Computed values

free-standing (100) slab of polar orthorhombic (Pca21) HfO2 with 6 cation layers, polar axis c, 1×2 cell, bare, doped with 1 Nb for Hf and 1 N for O per 51 Å² cell, dopants in the second cation layer
functional: r²SCAN+rVV10
remark: not checked against measurements; the doped film is only metastable
shortest niobium–nitrogen distance: 1.92 Å
mean per-bond change in bond vector at large distances from the dopants: 0.01 Å